Computed values

Task: estimate the r2SCAN+rVV10 result for EtSH adsorbed on Ge(100)-(2×1), with one SH and one H on each dimer, and every SH on the same side of the row (molecularly adsorbed at 0.78 per nm²).
Answer: net QTAIM charge of the adsorbate 0.00 e and adsorption-induced vacuum level shift -0.05 eV

Q: What does rev-vdW-DF2 give for Al(CH3CH(CH2)CH3)(CH2CHCH2) adsorbed on Al-terminated Ni2Al3(10-11)?
A: The net atoms-in-molecules (AIM) charge of the adsorbate is -1.77 e, the work function change upon adsorption at one adsorbate per 1.21 nm² is 0.01 eV and the wavenumber of the stiffest harmonic adsorbate mode is 2998 cm^-1.

Task: estimate the rev-vdW-DF2 result for CH₃CHI adsorbed on the Ir(111) surface precovered with 2.9 × 10^14 CH₂CHCH₂/cm² (periodic surface cell of 1.03 square nanometres).
Answer: net atoms-in-molecules (AIM) charge of the adsorbate -0.03 e, work function shift upon adsorption 0.04 eV and wavenumber of the stiffest harmonic adsorbate mode 3016 cm^-1

Task: estimate the rev-vdW-DF2 result for N2O adsorbed on Mo(110) precovered with 2.3 (Cp) per nm² (1.75 nm² cell) (remark: an adsorbed state may be short-lived; it may split as it lands).
Answer: net atoms-in-molecules (AIM) charge of the adsorbate -1.69 e, work function shift upon adsorption 0.32 eV and wavenumber of the stiffest harmonic adsorbate mode 980 cm^-1